DFT results

Mg<sub>3</sub>Pt<sub>2</sub>Au (space group P4/mmm, no. 123), -1.5% biaxial strain in the (110) plane; AM05; density of electronic states g(E) within roughly 0.2 eV on either side of the Fermi level: 0.237 states/eV per atom; energy difference ΔE with respect to the unstrained lattice: 4.455 meV/atom; avg. in-plane stress (+ = tension): -3.049 GPa
Ga<sub>3</sub>AlN<sub>3</sub>Sb (space group Cm, no. 8); PBEsol; density of electronic states g(E) within roughly 0.2 eV on either side of the Fermi level: 0.052 states/eV per atom
Li<sub>2</sub>AuSi (space group F-43m, no. 216); BEEF-vdW; density of electronic states g(E) within roughly 0.2 eV on either side of the Fermi level: 0.263 states/eV per atom; average v<sub>F</sub>: 9.494 10⁵ m/s; Drude ħω_p (rms average over x, y and z): 6.783 eV; bulk resistivity × MFP, directional mean: 10.63 10⁻¹⁶ Ω m²
ordered Ba<sub>0.5</sub>Sr<sub>0.5</sub>Cu<sub>2</sub> (space group P6/mmm, no. 191); r2SCAN; density of electronic states g(E) within roughly 0.2 eV on either side of the Fermi level: 0.435 states/eV per atom; Drude ħω_p (rms average over x, y and z): 4.403 eV; ab-plane unscreened plasma frequency: 4.938 eV; bare c-axis plasma frequency ω<sub>p</sub>,c: 3.066 eV; bulk resistivity × MFP, directional mean: 17.20 10⁻¹⁶ Ω m²; resistivity–mean free path product in the basal plane: 13.92 10⁻¹⁶ Ω m²